DFT results

| crystal | space group | system | theory | result | expt. |
|---|---|---|---|---|---|
| SrCa₂Cu | P4mm, tetragonal | on the lattice of SrCa2Au | PBEsol | resistivity times mean free path, ρλ (in the basal plane) 19.72 10⁻¹⁶ Ω m²; resistivity times mean free path, ρλ (along c) 18.92 10⁻¹⁶ Ω m² | - |
| RuCo₂Ag | P3m1, trigonal | - | r²SCAN | density of states within about 0.2 eV of the Fermi level 0.764 states/eV per atom; mean Fermi velocity 3.591 10⁵ m/s; spin polarisation near the Fermi level -26.69 %; largest spin moment on one atom 1.995 μB | - |
| Mn₂AlGe | I4mm, tetragonal | +1% uniaxial strain along [110] | r²SCAN | lowest optical phonon at the zone centre (negative if imaginary) 114.6 cm⁻¹ | - |
| LaPtSi | I4₁md, tetragonal | -1.5% biaxial strain in the (001) plane | r²SCAN | lattice constant a 4.216 Å; lattice constant c 14.78 Å; density 9.155 g/cm³; mean distance to the nearest neighbour 2.697 Å; shortest distance from La to its first shell of neighbours 3.208 Å; longest distance from La to its first shell of neighbours 3.275 Å | unstrained LaPtSi (LaPtSi type, I41md): a = 4.249 Å |
| KZnAs | P6̄m2, hexagonal | - | PBEsol+D3(BJ) | computed band gap 0.48 eV | - |
| AgAlSiSe₄ | I4̄, tetragonal | - | HSE06 | volume 24.9 Å³ per atom | - |
| Hf₂BC | Amm2, orthorhombic | - | rev-vdW-DF2 | formation energy -0.56 eV per atom | - |
| MoPt3Zn2 | P4/mmm | - | PBEsol | elastic constant C33 296.0 GPa; elastic constant C44 98.36 GPa; Poisson's ratio (Hill average) 0.313; longitudinal speed of sound in a polycrystal 4.754 km/s; transverse speed of sound in a polycrystal 2.481 km/s; elastic Debye temperature 340.4 K | - |
| CdZn4Se4Te | R3m | -1.6% biaxial strain in the (11-20) plane | r²SCAN | lowest optical phonon at the zone centre (negative if imaginary) 23.50 cm⁻¹ | - |
| CdGaAsS | R3m | - | HSE06 | volume 24.1 Å³ per atom | - |
| TlCu₃S₂ | C2/m, monoclinic | - | LDA | computed band gap 0.40 eV | - |
| WPd₂ | Immm, orthorhombic | - | r²SCAN | transverse speed of sound in a polycrystal 2.772 km/s; elastic Debye temperature 375.1 K | - |